DFT results

We ran r2SCAN on a substitutional Zn dopant in C (carbon) in Fd3̄m, No. 227 (in the q = -2 charge state) and found that its Zn displacement from the ideal lattice site is 0.00 angstrom. We ran r2SCAN on Zn on the B site in cubic boron arsenide (in the q = -1 charge state) and found that its Zn displacement from the ideal lattice site is 0.00 angstrom. When Zn on the In site in InN (indium nitride) (in the q = -1 charge state) is calculated with r2SCAN, the Zn displacement from the ideal lattice site is 0.01 angstrom. We ran r2SCAN on Zn on C's site in 3C-SiC in F-43m (charge +4, Zn relaxed off the site, like an interstitial beside a vacancy) and found that its Zn displacement from the ideal lattice site is 1.29 angstrom.